DFT results

Compound & Case & Theory & Remark & Result \\
\hline
OH-terminated α-cristobalite SiO$_2$(101) with 4.9 single Si-OH groups per nm² & band of the antisymmetric Hf-O stretch of O bonded to C and Hf (one mode per cell) at the reacting site after the step O-H* + Hf(OMe)4 → O-Hf(OMe)3* + MeOH, A$_{cell}$ = 1.6 nm² & PBEsol & not checked against measurements; the product may have lower forms; less sure, as it couples to atoms that were held & integrated IR absorption intensity per cell, polarised along the surface normal 0.9 km/mol \\
H-terminated Si(111) (one H per surface Si atom) & band of the rock of CH3 bonded to Si (the highest in wavenumber of 3 such; 3 modes per cell) at the reacting site after the step Si-H* + SiMe3(NMe2) → Si-SiMe3* + HNMe2, A$_{cell}$ = 1.2 nm² & PBEsol & not checked against measurements; the product may have lower forms; rough, from few k-points & IR band intensity per simulation cell (sum over both field directions parallel to the surface) 170 km/mol \\